{"formula": "Ba2Ga3Te6O16F5", "sg": "P4/mbm, No. 127", "xc": "r2SCAN shifted to the HSE06 gap", "threshold energy for direct absorption of 1 per micrometer [eV]": 4.79, "calculated absorption threshold measured from the band-gap energy [eV]": 0.03, "threshold energy for direct absorption of 10 per micrometer [eV]": 5.34, "direct optical absorption coefficient α at λ = 589 nm [per μm]": 0.00, "theoretical maximum power conversion efficiency of a 0.5 μm thick solar cell from direct absorption [%]": 0.0}